DFT results

- AlN (P63mc), interstitial N at the threading mixed (a+c) dislocation, Burgers vector 1/3⟨11-23⟩, line along [0001], glide plane (1-100), lowest core structure found, one defect per 10.0 Å of line: DFT-r2SCAN (remark: not checked against measurements) charge transition level ε(0/-1) in the bulk, relative to the VBM 2.13 eV, charge transition level ε(-1/-3) in the bulk, relative to the VBM 4.38 eV
- H-covered GaP(001)-2×2, neutral N atom on P's site, one H on each dimer, 1.18 nm² cell: r2SCAN+rVV10 mean length of the N atom's bonds to the host (in the top atomic layer (a covered site)) 2.03 Å, mean length of the N atom's bonds to the host (in the top atomic layer (a threefold site next to one anion)) 1.87 Å, bond length averaged over all bonds from a third-atomic-layer N atom to the host lattice 2.01 Å, average N bond length to host neighbours, 5th atomic layer 2.04 Å, mean length of the N atom's bonds to the host (in the seventh atomic layer) 2.04 Å, average N–host bond length, ninth atomic layer 2.05 Å
- Au_2/1T-SnS₂ (monolayer), lowest in energy among the flat-lying isomers: r2SCAN+rVV10 shortest Au-Au bond length in the cluster 2.57 Å, nearest-neighbour distance to surface S 2.47 Å, Bader net charge on the supported cluster (positive = electron-deficient) 0.05 e, net spin magnetization of the cluster by Hirshfeld partitioning 0.0 μB, binding energy of the cluster to the surface, relative to the free cluster in the same frozen geometry (positive if bound) 1.49 eV
- Si(111) surface with each topmost Si atom bonded to one H atom, etch step (*Si)Si(OH)3 + H(g) → *Si• + SiH(OH)3(g) (H• breaking the last Si-Si back bond), computational cell spanning 1.15 nm² in the surface plane: HSE06-D3(BJ)//r2SCAN+rVV10 with a ωB97M-V cluster correction (remark: not checked against measurements) ΔE_ads prior to reaction (< 0 when bound) 0.02 eV, reaction energy from separated reactants to separated products -0.92 eV, reaction energy before product desorption (relative to isolated reactants) -1.31 eV, desorption energy of the gas-phase product 0.40 eV
- P adatom on Al-terminated Ni₂Al₃(101̄1): r2SCAN+rVV10//rev-vdW-DF2 (remark: the same calculation in rev-vdW-DF2 missed its lab check) formation energy ΔE_f with respect to gaseous PH₃ and H₂ -2.25 eV
- ditantalum nitride (P3̄1m), sulfur hopping between interstitial positions, resting configuration: S substituting for N, displaced N atom pushed off its site, maximum-diffusivity direction within the (001) plane, P_H₂S = P_H₂ = 1 bar, dilute solution assumed, no compound formed: RPBE + harmonic transition-state theory on rescaled r2SCAN geometries and vibrations (remark: not checked against measurements; the lowest interstitial has a host atom off its site, which may take a high barrier to reach; in the undisturbed crystal it would dissolve less, bind to vacancies more strongly and perhaps move faster; one saddle of the network is mostly a move of host atoms, with an assumed prefactor; reaching this path from the most stable site may cost more) base-10 logarithm of the permeability in atoms per meter per second at 100 °C -47.1, base-10 logarithm of the permeability in atoms per meter per second at 400 °C -17.5, base-10 logarithm of the permeability in atoms per meter per second at 800 °C -3.6
- the aqueous cleavage of the Ge-Si bond of Ge(OH)3-SiH3 (a cluster model of SiGe) by HF with H3O⁺, 3 further explicit waters, etchant at 1 mol/L, its parts already together, associative path: ωB97M-V/SMD//B3LYP-D4 (remark: this method missed its lab check; ωB97M-V's barriers for Ge and SiGe are far above those from measured etch rates) ΔG‡ component at 25 °C from the electronic energy in vacuum 345.6 kJ mol⁻¹, continuum solvation contribution to ΔG‡ at 25 °C -135.7 kJ mol⁻¹, vibrational zero-point term in the activation Gibbs energy at T = 25 °C -13.1 kJ mol⁻¹, ΔH‡_thermal (25 °C, excl. ZPE) -3.0 kJ mol⁻¹, −TΔ‡S (25 °C) 1.4 kJ mol⁻¹
- bixbyite indium oxide, technetium at the indium position, In site with O coordination number 6 and average bond distance 2.18 Å, supercell moment 2 μB for charge +2, 3 μB for charge +1, metastable atomic arrangement for charge +2: DFT-r2SCAN (remark: such values missed their lab check) Franck–Condon shift d_FC in charge state +2, from the geometry of charge state +1 0.66 eV, Huang–Rhys factor for lattice relaxation after the charge-state change +1 → +2, evaluated in charge state +2 13, effective phonon frequency ħΩ for charge state +2 in the +2/+1 configuration coordinate diagram 43 meV, Franck–Condon shift d_FC in charge state +1, from the geometry of charge state +2 0.78 eV, Huang–Rhys factor for lattice relaxation after the charge-state change +2 → +1, evaluated in charge state +1 16, effective phonon frequency ħΩ for charge state +1 in the +2/+1 configuration coordinate diagram 44 meV